| formula | space group | case | functional | result |
|---|---|---|---|---|
| Rh2Sb | Pnma | (100) surface, 8.5 Å film | r²SCAN+D3(BJ)-ATM | theoretical energy band gap 0.00 eV |
| Ba<sub>2</sub>PtPd<sub>3</sub>Ga<sub>4</sub> intermetallic | No. 21 | lithium on the gallium site (Li<sub>Ga</sub>) (site 2 of 3), site fraction 1/12 | DFT (PBEsol) | lattice parameter along the a axis 6.292 Å; lattice parameter b 6.284 Å; lattice constant c 10.40 Å; average bond length at the dopant site (4 nearest neighbors) 2.676 Å; per-atom volume change ΔV/V<sub>0</sub> 0.070 % |
| Pt<sub>2</sub>AuAg<sub>8</sub> intermetallic | No. 12 | (001) surface, 12.2 Å thick film | optB88-vdW | WF 4.80 eV |
| Mg<sub>5</sub>Sn<sub>2</sub> intermetallic | No. 15 | neutral vacant magnesium site (Va<sub>Mg</sub>) (11-fold site), simulation box of 28 atoms | DFT-LDA | density of states N(E) averaged over approximately E<sub>F</sub> ± 0.4 eV 0.335 states/eV per atom |